DFT results

Crystal & Space group & Theory & Density of states at the Fermi level [per eV per atom] \\
\hline
PdPt₂Zn₄ & I4/mmm, #139 & r²SCAN & 0.23 \\